Relaxed structures from a DFT study of H2O adsorbed on Ir(111) precovered with 7.8 CO per nm²

They can include metastable forms and reference structures, such as a clean host or a free molecule. Learned potentials proposed many of the starting structures, and made any amorphous part.

A slab (C8H2Ir96O9), relaxed in rev-vdW-DF2 with the first 64 atoms held:
115
Lattice="10.9144 0 0 -5.4572 9.4522 0 0 0 27.5" pbc="T T F"
Ir 1.364 0.788 6
Ir 4.093 0.788 6
Ir 6.822 0.788 6
Ir 9.55 0.788 6
Ir 0 3.151 6
Ir 2.729 3.151 6
Ir 5.457 3.151 6
Ir 8.186 3.151 6
Ir -1.364 5.514 6
Ir 1.364 5.514 6
Ir 4.093 5.514 6
Ir 6.822 5.514 6
Ir -2.729 7.877 6
Ir 0 7.877 6
Ir 2.729 7.877 6
Ir 5.457 7.877 6
Ir 0 0 8.228
Ir 2.729 0 8.228
Ir 5.457 0 8.228
Ir 8.186 0 8.228
Ir -1.364 2.363 8.228
Ir 1.364 2.363 8.228
Ir 4.093 2.363 8.228
Ir 6.822 2.363 8.228
Ir -2.729 4.726 8.228
Ir 0 4.726 8.228
Ir 2.729 4.726 8.228
Ir 5.457 4.726 8.228
Ir -4.093 7.089 8.228
Ir -1.364 7.089 8.228
Ir 1.364 7.089 8.228
Ir 4.093 7.089 8.228
Ir 0 1.575 10.456
Ir 2.729 1.575 10.456
Ir 5.457 1.575 10.456
Ir 8.186 1.575 10.456
Ir -1.364 3.938 10.456
Ir 1.364 3.938 10.456
Ir 4.093 3.938 10.456
Ir 6.822 3.938 10.456
Ir -2.729 6.301 10.456
Ir 0 6.301 10.456
Ir 2.729 6.301 10.456
Ir 5.457 6.301 10.456
Ir -4.093 8.665 10.456
Ir -1.364 8.665 10.456
Ir 1.364 8.665 10.456
Ir 4.093 8.665 10.456
Ir 1.364 0.788 12.684
Ir 4.093 0.788 12.684
Ir 6.822 0.788 12.684
Ir 9.55 0.788 12.684
Ir 0 3.151 12.684
Ir 2.729 3.151 12.684
Ir 5.457 3.151 12.684
Ir 8.186 3.151 12.684
Ir -1.364 5.514 12.684
Ir 1.364 5.514 12.684
Ir 4.093 5.514 12.684
Ir 6.822 5.514 12.684
Ir -2.729 7.877 12.684
Ir 0 7.877 12.684
Ir 2.729 7.877 12.684
Ir 5.457 7.877 12.684
Ir 8.192 0.006 14.881
Ir 1.37 2.351 14.883
Ir 4.095 2.35 14.885
Ir 6.841 2.366 14.903
Ir 9.542 2.365 14.908
Ir -0.018 4.721 14.889
Ir 2.734 4.736 14.886
Ir 5.483 4.732 14.914
Ir -4.077 7.091 14.941
Ir -1.377 7.093 14.904
Ir 1.36 7.081 14.88
Ir 4.099 7.072 14.914
Ir -5.444 9.449 14.885
Ir -0.007 9.449 14.883
Ir 8.189 4.711 14.955
Ir -2.722 9.447 14.958
Ir 0.013 1.569 17.038
Ir 5.47 1.564 17.03
Ir 1.383 3.942 17.023
Ir 4.089 3.941 17.029
Ir 0.021 6.292 17.032
Ir 1.382 8.657 17.026
Ir 4.089 8.652 17.028
Ir 5.43 6.291 17.113
Ir -2.707 6.296 17.244
Ir 8.202 1.512 17.282
Ir 2.744 1.627 17.297
Ir -1.295 3.914 17.287
Ir 6.787 3.906 17.289
Ir 2.709 6.297 17.289
Ir -4.129 8.688 17.278
Ir -1.296 8.674 17.29
C 8.248 1.169 19.099
C 2.804 1.983 19.109
C 6.56 3.706 19.101
C -0.975 3.815 19.105
C -2.679 6.287 19.076
C 2.415 6.334 19.106
C -0.977 8.752 19.108
C -4.34 8.879 19.099
O 5.233 6.35 19.518
H 4.74 5.561 19.812
H 6.049 6.358 20.059
O 8.286 0.934 20.231
O 2.856 2.222 20.241
O 6.402 3.58 20.245
O -0.766 3.743 20.241
O -2.723 6.279 20.239
O 2.206 6.344 20.246
O -0.769 8.825 20.245
O -4.459 9.015 20.244

A slab (C8H2Ir96O9), relaxed in rev-vdW-DF2 with the first 64 atoms held:
115
Lattice="10.9144 0 0 -5.4572 9.4522 0 0 0 27.5" pbc="T T F"
Ir 1.364 0.788 6
Ir 4.093 0.788 6
Ir 6.822 0.788 6
Ir 9.55 0.788 6
Ir 0 3.151 6
Ir 2.729 3.151 6
Ir 5.457 3.151 6
Ir 8.186 3.151 6
Ir -1.364 5.514 6
Ir 1.364 5.514 6
Ir 4.093 5.514 6
Ir 6.822 5.514 6
Ir -2.729 7.877 6
Ir 0 7.877 6
Ir 2.729 7.877 6
Ir 5.457 7.877 6
Ir 0 0 8.228
Ir 2.729 0 8.228
Ir 5.457 0 8.228
Ir 8.186 0 8.228
Ir -1.364 2.363 8.228
Ir 1.364 2.363 8.228
Ir 4.093 2.363 8.228
Ir 6.822 2.363 8.228
Ir -2.729 4.726 8.228
Ir 0 4.726 8.228
Ir 2.729 4.726 8.228
Ir 5.457 4.726 8.228
Ir -4.093 7.089 8.228
Ir -1.364 7.089 8.228
Ir 1.364 7.089 8.228
Ir 4.093 7.089 8.228
Ir 0 1.575 10.456
Ir 2.729 1.575 10.456
Ir 5.457 1.575 10.456
Ir 8.186 1.575 10.456
Ir -1.364 3.938 10.456
Ir 1.364 3.938 10.456
Ir 4.093 3.938 10.456
Ir 6.822 3.938 10.456
Ir -2.729 6.301 10.456
Ir 0 6.301 10.456
Ir 2.729 6.301 10.456
Ir 5.457 6.301 10.456
Ir -4.093 8.665 10.456
Ir -1.364 8.665 10.456
Ir 1.364 8.665 10.456
Ir 4.093 8.665 10.456
Ir 1.364 0.788 12.684
Ir 4.093 0.788 12.684
Ir 6.822 0.788 12.684
Ir 9.55 0.788 12.684
Ir 0 3.151 12.684
Ir 2.729 3.151 12.684
Ir 5.457 3.151 12.684
Ir 8.186 3.151 12.684
Ir -1.364 5.514 12.684
Ir 1.364 5.514 12.684
Ir 4.093 5.514 12.684
Ir 6.822 5.514 12.684
Ir -2.729 7.877 12.684
Ir 0 7.877 12.684
Ir 2.729 7.877 12.684
Ir 5.457 7.877 12.684
Ir 0.026 0.012 14.913
Ir 2.712 0.006 14.911
Ir 8.201 0.007 14.894
Ir -1.349 2.375 14.937
Ir 1.364 2.356 14.948
Ir 4.073 2.365 14.881
Ir 6.84 2.383 14.908
Ir 0.012 4.723 14.948
Ir 2.714 4.732 14.913
Ir 5.453 4.718 14.882
Ir 8.192 4.712 14.907
Ir -4.081 7.09 14.886
Ir -1.36 7.072 14.885
Ir 1.366 7.057 14.904
Ir 4.094 7.085 14.879
Ir -0.003 9.447 14.867
Ir 5.48 1.546 17.024
Ir 4.112 3.93 17.033
Ir -2.73 6.297 17.03
Ir 5.47 6.295 17.025
Ir -1.325 8.665 17.034
Ir 1.367 8.684 17.029
Ir 4.091 8.655 17.03
Ir 8.166 1.536 17.106
Ir 1.405 3.94 17.247
Ir -0.007 1.536 17.284
Ir 2.806 1.552 17.287
Ir -1.39 3.947 17.261
Ir 6.775 3.939 17.289
Ir 2.789 6.332 17.294
Ir -0.009 6.356 17.297
Ir -4.072 8.598 17.281
C -0.092 1.35 19.101
C 3.142 1.441 19.1
C -1.504 4.032 19.101
C 1.529 3.98 19.091
C 6.428 4.027 19.102
C 3.079 6.578 19.1
C -0.09 6.708 19.107
C -3.997 8.221 19.091
H 7.088 0.795 19.542
O 7.85 1.406 19.484
H 8.569 0.997 20.007
O 3.368 1.355 20.232
O 1.607 4.005 20.245
O 6.172 4.097 20.228
O 3.276 6.765 20.226
O -0.127 6.955 20.238
O -3.941 7.959 20.217
O -0.192 1.206 20.252
O -1.572 4.094 20.254

A slab (C8H2Ir96O9), relaxed in rev-vdW-DF2 with the first 64 atoms held:
115
Lattice="10.9144 0 0 -5.4572 9.4522 0 0 0 27.5" pbc="T T F"
Ir 1.364 0.788 6
Ir 4.093 0.788 6
Ir 6.822 0.788 6
Ir 9.55 0.788 6
Ir 0 3.151 6
Ir 2.729 3.151 6
Ir 5.457 3.151 6
Ir 8.186 3.151 6
Ir -1.364 5.514 6
Ir 1.364 5.514 6
Ir 4.093 5.514 6
Ir 6.822 5.514 6
Ir -2.729 7.877 6
Ir 0 7.877 6
Ir 2.729 7.877 6
Ir 5.457 7.877 6
Ir 0 0 8.228
Ir 2.729 0 8.228
Ir 5.457 0 8.228
Ir 8.186 0 8.228
Ir -1.364 2.363 8.228
Ir 1.364 2.363 8.228
Ir 4.093 2.363 8.228
Ir 6.822 2.363 8.228
Ir -2.729 4.726 8.228
Ir 0 4.726 8.228
Ir 2.729 4.726 8.228
Ir 5.457 4.726 8.228
Ir -4.093 7.089 8.228
Ir -1.364 7.089 8.228
Ir 1.364 7.089 8.228
Ir 4.093 7.089 8.228
Ir 0 1.575 10.456
Ir 2.729 1.575 10.456
Ir 5.457 1.575 10.456
Ir 8.186 1.575 10.456
Ir -1.364 3.938 10.456
Ir 1.364 3.938 10.456
Ir 4.093 3.938 10.456
Ir 6.822 3.938 10.456
Ir -2.729 6.301 10.456
Ir 0 6.301 10.456
Ir 2.729 6.301 10.456
Ir 5.457 6.301 10.456
Ir -4.093 8.665 10.456
Ir -1.364 8.665 10.456
Ir 1.364 8.665 10.456
Ir 4.093 8.665 10.456
Ir 1.364 0.788 12.684
Ir 4.093 0.788 12.684
Ir 6.822 0.788 12.684
Ir 9.55 0.788 12.684
Ir 0 3.151 12.684
Ir 2.729 3.151 12.684
Ir 5.457 3.151 12.684
Ir 8.186 3.151 12.684
Ir -1.364 5.514 12.684
Ir 1.364 5.514 12.684
Ir 4.093 5.514 12.684
Ir 6.822 5.514 12.684
Ir -2.729 7.877 12.684
Ir 0 7.877 12.684
Ir 2.729 7.877 12.684
Ir 5.457 7.877 12.684
Ir 0.015 0.013 14.89
Ir 2.74 0.006 14.904
Ir -1.359 2.358 14.878
Ir 1.368 2.351 14.903
Ir 4.101 2.357 14.944
Ir 6.8 2.37 14.92
Ir 0.01 4.727 14.887
Ir 2.741 4.72 14.885
Ir 8.18 4.726 14.88
Ir -4.087 7.085 14.891
Ir -1.346 7.089 14.904
Ir 1.358 7.089 14.909
Ir 4.098 7.076 14.884
Ir 2.717 9.445 14.885
Ir 5.463 4.729 14.954
Ir -0.005 9.44 14.956
Ir 8.195 1.564 17.027
Ir -1.35 3.935 17.028
Ir 1.364 3.933 17.03
Ir -2.713 6.289 17.034
Ir 2.747 6.296 17.043
Ir -4.095 8.663 17.031
Ir 4.109 8.665 17.022
Ir 5.484 1.571 17.123
Ir -0.045 1.57 17.304
Ir 2.709 1.574 17.272
Ir 6.883 3.934 17.287
Ir 4.082 3.96 17.263
Ir 0.023 6.239 17.28
Ir 5.475 6.357 17.299
Ir -1.378 8.633 17.276
Ir 1.423 8.657 17.285
C -0.405 1.584 19.114
C 2.561 1.577 19.105
C 7.2 3.982 19.099
C 3.964 4.151 19.099
C 0.109 5.891 19.094
C 5.563 6.718 19.109
C -1.509 8.434 19.095
C 1.722 8.637 19.098
O 5.515 1.66 19.526
H 6.424 1.669 19.881
H 5.058 0.941 20.005
O -0.672 1.594 20.24
O 7.412 4.009 20.24
O 3.89 4.304 20.243
O 0.178 5.65 20.224
O 5.636 6.959 20.238
O 1.908 8.646 20.245
O 2.47 1.574 20.26
O -1.551 8.333 20.253

A slab (C8H2Ir96O9), relaxed in rev-vdW-DF2 with the first 64 atoms held:
115
Lattice="10.9144 0 0 -5.4572 9.4522 0 0 0 27.5" pbc="T T F"
Ir 1.364 0.788 6
Ir 4.093 0.788 6
Ir 6.822 0.788 6
Ir 9.55 0.788 6
Ir 0 3.151 6
Ir 2.729 3.151 6
Ir 5.457 3.151 6
Ir 8.186 3.151 6
Ir -1.364 5.514 6
Ir 1.364 5.514 6
Ir 4.093 5.514 6
Ir 6.822 5.514 6
Ir -2.729 7.877 6
Ir 0 7.877 6
Ir 2.729 7.877 6
Ir 5.457 7.877 6
Ir 0 0 8.228
Ir 2.729 0 8.228
Ir 5.457 0 8.228
Ir 8.186 0 8.228
Ir -1.364 2.363 8.228
Ir 1.364 2.363 8.228
Ir 4.093 2.363 8.228
Ir 6.822 2.363 8.228
Ir -2.729 4.726 8.228
Ir 0 4.726 8.228
Ir 2.729 4.726 8.228
Ir 5.457 4.726 8.228
Ir -4.093 7.089 8.228
Ir -1.364 7.089 8.228
Ir 1.364 7.089 8.228
Ir 4.093 7.089 8.228
Ir 0 1.575 10.456
Ir 2.729 1.575 10.456
Ir 5.457 1.575 10.456
Ir 8.186 1.575 10.456
Ir -1.364 3.938 10.456
Ir 1.364 3.938 10.456
Ir 4.093 3.938 10.456
Ir 6.822 3.938 10.456
Ir -2.729 6.301 10.456
Ir 0 6.301 10.456
Ir 2.729 6.301 10.456
Ir 5.457 6.301 10.456
Ir -4.093 8.665 10.456
Ir -1.364 8.665 10.456
Ir 1.364 8.665 10.456
Ir 4.093 8.665 10.456
Ir 1.364 0.788 12.684
Ir 4.093 0.788 12.684
Ir 6.822 0.788 12.684
Ir 9.55 0.788 12.684
Ir 0 3.151 12.684
Ir 2.729 3.151 12.684
Ir 5.457 3.151 12.684
Ir 8.186 3.151 12.684
Ir -1.364 5.514 12.684
Ir 1.364 5.514 12.684
Ir 4.093 5.514 12.684
Ir 6.822 5.514 12.684
Ir -2.729 7.877 12.684
Ir 0 7.877 12.684
Ir 2.729 7.877 12.684
Ir 5.457 7.877 12.684
Ir -1.346 2.363 14.879
Ir 1.375 2.352 14.885
Ir 4.089 2.362 14.944
Ir 6.816 2.362 14.89
Ir -2.703 4.736 14.904
Ir -0.01 4.727 14.911
Ir 2.733 4.715 14.882
Ir 5.462 4.729 14.889
Ir -4.074 7.1 14.908
Ir 1.352 7.078 14.881
Ir 4.108 7.104 14.893
Ir -2.724 9.443 14.944
Ir -0.023 9.45 14.911
Ir 2.73 9.441 14.882
Ir 5.463 9.439 14.907
Ir -1.366 7.075 14.955
Ir -0.004 1.57 17.032
Ir 8.185 1.571 17.031
Ir 1.387 3.93 17.038
Ir 6.839 3.912 17.031
Ir 2.747 6.3 17.024
Ir 5.456 6.298 17.032
Ir 1.38 8.664 17.028
Ir 5.511 1.583 17.11
Ir 2.719 1.612 17.273
Ir -1.344 3.87 17.288
Ir 4.125 3.981 17.29
Ir -2.75 6.258 17.273
Ir 0.072 6.275 17.286
Ir -4.127 8.661 17.266
Ir -1.326 8.664 17.265
Ir 4.047 8.661 17.301
C 2.576 1.826 19.103
C -1.286 3.495 19.094
C 4.242 4.322 19.103
C -2.904 6.043 19.1
C 0.403 6.153 19.101
C -4.273 8.66 19.106
C -1.181 8.701 19.088
C 3.678 8.703 19.108
O 5.789 1.795 19.484
H 6.743 1.987 19.578
H 5.615 1.004 20.036
O 2.488 1.973 20.247
O -1.251 3.225 20.221
O 4.322 4.57 20.229
O -2.99 5.892 20.245
O 0.618 6.062 20.234
O 3.4 8.745 20.232
O -1.057 8.758 20.245
O -4.366 8.665 20.259

A slab (C8H2Ir96O9), relaxed in rev-vdW-DF2 with the first 64 atoms held:
115
Lattice="10.9144 0 0 -5.4572 9.4522 0 0 0 27.5" pbc="T T F"
Ir 1.364 0.788 6
Ir 4.093 0.788 6
Ir 6.822 0.788 6
Ir 9.55 0.788 6
Ir 0 3.151 6
Ir 2.729 3.151 6
Ir 5.457 3.151 6
Ir 8.186 3.151 6
Ir -1.364 5.514 6
Ir 1.364 5.514 6
Ir 4.093 5.514 6
Ir 6.822 5.514 6
Ir -2.729 7.877 6
Ir 0 7.877 6
Ir 2.729 7.877 6
Ir 5.457 7.877 6
Ir 0 0 8.228
Ir 2.729 0 8.228
Ir 5.457 0 8.228
Ir 8.186 0 8.228
Ir -1.364 2.363 8.228
Ir 1.364 2.363 8.228
Ir 4.093 2.363 8.228
Ir 6.822 2.363 8.228
Ir -2.729 4.726 8.228
Ir 0 4.726 8.228
Ir 2.729 4.726 8.228
Ir 5.457 4.726 8.228
Ir -4.093 7.089 8.228
Ir -1.364 7.089 8.228
Ir 1.364 7.089 8.228
Ir 4.093 7.089 8.228
Ir 0 1.575 10.456
Ir 2.729 1.575 10.456
Ir 5.457 1.575 10.456
Ir 8.186 1.575 10.456
Ir -1.364 3.938 10.456
Ir 1.364 3.938 10.456
Ir 4.093 3.938 10.456
Ir 6.822 3.938 10.456
Ir -2.729 6.301 10.456
Ir 0 6.301 10.456
Ir 2.729 6.301 10.456
Ir 5.457 6.301 10.456
Ir -4.093 8.665 10.456
Ir -1.364 8.665 10.456
Ir 1.364 8.665 10.456
Ir 4.093 8.665 10.456
Ir 1.364 0.788 12.684
Ir 4.093 0.788 12.684
Ir 6.822 0.788 12.684
Ir 9.55 0.788 12.684
Ir 0 3.151 12.684
Ir 2.729 3.151 12.684
Ir 5.457 3.151 12.684
Ir 8.186 3.151 12.684
Ir -1.364 5.514 12.684
Ir 1.364 5.514 12.684
Ir 4.093 5.514 12.684
Ir 6.822 5.514 12.684
Ir -2.729 7.877 12.684
Ir 0 7.877 12.684
Ir 2.729 7.877 12.684
Ir 5.457 7.877 12.684
Ir 8.214 -0.001 14.908
Ir 1.36 2.349 14.887
Ir -1.352 2.363 14.945
Ir 4.083 2.363 14.877
Ir 6.835 2.364 14.889
Ir -2.728 4.732 14.884
Ir 0 4.715 14.884
Ir 2.747 4.729 14.91
Ir 5.441 4.731 14.906
Ir -1.37 7.104 14.894
Ir 1.383 7.08 14.88
Ir 6.811 7.097 14.907
Ir -2.73 9.439 14.911
Ir 0.001 9.44 14.882
Ir 5.461 9.443 14.946
Ir 4.103 7.075 14.956
Ir 2.748 1.574 17.035
Ir 5.474 1.564 17.026
Ir 1.367 3.932 17.031
Ir 6.83 3.911 17.038
Ir -2.706 6.299 17.031
Ir 0.003 6.295 17.026
Ir 1.369 8.669 17.03
Ir 8.152 1.587 17.107
Ir 0.028 1.613 17.282
Ir 4.096 3.869 17.294
Ir -1.375 3.982 17.29
Ir 2.676 6.28 17.299
Ir 5.496 6.257 17.259
Ir -4.04 8.659 17.266
Ir -1.297 8.659 17.302
Ir 4.072 8.668 17.263
C 0.182 1.826 19.109
C 4.053 3.49 19.098
C -1.484 4.325 19.104
C 5.66 6.043 19.089
C 2.359 6.153 19.114
C -3.885 8.657 19.105
C -0.92 8.69 19.107
C 3.936 8.704 19.089
O 7.875 1.799 19.487
H 6.918 1.977 19.584
H 8.063 1.012 20.04
O 4.031 3.216 20.224
O -1.558 4.573 20.231
O 5.752 5.895 20.233
O 2.152 6.058 20.249
O -0.636 8.723 20.23
O 3.82 8.762 20.246
O 0.276 1.975 20.253
O -3.787 8.664 20.258

A slab (C8Ir96O8), relaxed in rev-vdW-DF2 with the first 64 atoms held:
112
Lattice="10.9144 0 0 -5.4572 9.4522 0 0 0 27.5" pbc="T T F"
Ir 1.364 0.788 6
Ir 4.093 0.788 6
Ir 6.822 0.788 6
Ir 9.55 0.788 6
Ir 0 3.151 6
Ir 2.729 3.151 6
Ir 5.457 3.151 6
Ir 8.186 3.151 6
Ir -1.364 5.514 6
Ir 1.364 5.514 6
Ir 4.093 5.514 6
Ir 6.822 5.514 6
Ir -2.729 7.877 6
Ir 0 7.877 6
Ir 2.729 7.877 6
Ir 5.457 7.877 6
Ir 0 0 8.228
Ir 2.729 0 8.228
Ir 5.457 0 8.228
Ir 8.186 0 8.228
Ir -1.364 2.363 8.228
Ir 1.364 2.363 8.228
Ir 4.093 2.363 8.228
Ir 6.822 2.363 8.228
Ir -2.729 4.726 8.228
Ir 0 4.726 8.228
Ir 2.729 4.726 8.228
Ir 5.457 4.726 8.228
Ir -4.093 7.089 8.228
Ir -1.364 7.089 8.228
Ir 1.364 7.089 8.228
Ir 4.093 7.089 8.228
Ir 0 1.575 10.456
Ir 2.729 1.575 10.456
Ir 5.457 1.575 10.456
Ir 8.186 1.575 10.456
Ir -1.364 3.938 10.456
Ir 1.364 3.938 10.456
Ir 4.093 3.938 10.456
Ir 6.822 3.938 10.456
Ir -2.729 6.301 10.456
Ir 0 6.301 10.456
Ir 2.729 6.301 10.456
Ir 5.457 6.301 10.456
Ir -4.093 8.665 10.456
Ir -1.364 8.665 10.456
Ir 1.364 8.665 10.456
Ir 4.093 8.665 10.456
Ir 1.364 0.788 12.684
Ir 4.093 0.788 12.684
Ir 6.822 0.788 12.684
Ir 9.55 0.788 12.684
Ir 0 3.151 12.684
Ir 2.729 3.151 12.684
Ir 5.457 3.151 12.684
Ir 8.186 3.151 12.684
Ir -1.364 5.514 12.684
Ir 1.364 5.514 12.684
Ir 4.093 5.514 12.684
Ir 6.822 5.514 12.684
Ir -2.729 7.877 12.684
Ir 0 7.877 12.684
Ir 2.729 7.877 12.684
Ir 5.457 7.877 12.684
Ir 0.015 0.014 14.892
Ir 2.74 0.004 14.905
Ir -1.359 2.359 14.883
Ir 1.369 2.352 14.908
Ir 4.095 2.361 14.924
Ir 6.804 2.371 14.899
Ir 0.009 4.727 14.891
Ir 2.741 4.721 14.892
Ir 8.178 4.725 14.889
Ir -4.085 7.085 14.894
Ir -1.345 7.089 14.913
Ir 1.357 7.094 14.921
Ir 4.098 7.075 14.889
Ir -0.008 9.438 14.929
Ir 2.719 9.444 14.885
Ir 5.463 4.729 14.953
Ir 8.186 1.564 17.027
Ir -1.354 3.936 17.034
Ir 1.365 3.933 17.034
Ir -2.713 6.285 17.043
Ir -4.093 8.663 17.035
Ir 4.105 8.663 17.025
Ir 5.48 1.572 17.061
Ir 2.748 6.303 17.051
Ir -0.044 1.57 17.298
Ir 2.72 1.573 17.274
Ir 6.877 3.913 17.294
Ir 4.083 3.952 17.265
Ir 0.025 6.245 17.283
Ir 5.48 6.353 17.297
Ir -1.371 8.643 17.276
Ir 1.412 8.676 17.291
C -0.378 1.581 19.117
C 2.615 1.565 19.117
C 7.105 3.795 19.125
C 3.988 4.121 19.105
C 0.131 5.915 19.101
C 5.6 6.679 19.113
C -1.491 8.459 19.111
C 1.641 8.786 19.121
O -0.622 1.588 20.247
O 0.218 5.687 20.231
O 5.697 6.894 20.245
O 2.531 1.565 20.269
O 7.253 3.721 20.269
O 3.937 4.252 20.252
O -1.558 8.317 20.256
O 1.792 8.856 20.265
